Formula	Theory	Remark	low-frequency dielectric constant
amorphous Si55Al32La13 oxynitride with 14% N	r²SCAN	a learned potential made the glass	8.59